{"compound": "(1 0 0)-oriented tetragonal LaNbO₈Si₂ surface", "space_group": "I4̄m2", "system": "slab thickness = 6.9 Å", "method": "DFT (PBE)", "remark": "doubtful: it includes the strain energy of another functional's geometry", "E_surf [J/m2]": 0.35}
{"compound": "orthorhombic thallium lead iodide (TlPbI₃)", "space_group": "Cmcm", "system": "(1 1 0) surface, slab thickness = 8.7 Å", "method": "HSE03", "EA [eV]": 3.30}
{"compound": "(1 0 0)-oriented orthorhombic In₂SSe surface", "space_group": "Pmn2₁", "system": "slab thickness = 4.0 Å", "method": "DFT (PBEsol)", "calculated Eg (direct) [eV]": 1.376}
{"compound": "orthorhombic lithium thiogallate (LiGaS₂)", "space_group": "Pmn2₁", "method": "DFT (PBEsol)", "bulk elastic modulus [GPa]": 43}